First-principles data

Q: What does r2SCAN give for MgIn7 in Fm-3m?
A: The SC transition temperature (mu star = 0.10) is 3.8 K and the SC transition temperature (mu star = 0.16) is 2.3 K.

Q: What does r2SCAN give for LaCuSe2 in P21/c?
A: The E_form is -1.5 eV atom⁻¹.

Task: estimate the r2SCAN with spin–orbit coupling result for conduction electrons in monoclinic YP7 in P2_1/c, #14 (remark: The undoped crystal's own electrons and holes change the coefficient by 10 μV/K or more up to 10¹⁸ per cm³ at 600 K and up to 10¹⁹ at 900 K, and the second set's often at heavier doping and lower temperature too. Those values hang on the gap, and on giving electrons and holes the same relaxation time. r2SCAN usually makes a gap too narrow. HSE06 gives these bands a gap of 1.14 eV).
Answer: S (600 K, doping 1e+18 cm⁻³) -614 μV K⁻¹, S (600 K, doping 1e+19 cm⁻³) -438 μV K⁻¹, S (600 K, doping 1e+20 cm⁻³) -243 μV K⁻¹ and S (600 K, doping 1e+21 cm⁻³) -75 μV K⁻¹

Task: estimate the r2SCAN result for triclinic ScAu3O6 in P-1, #2.
Answer: ε(0) 12